Calculated properties

A sheet of AgGaBr4 [C2/m] (1 layer) was studied in HSE06@PBE, where its VBM depth below vacuum equals 7.0 eV.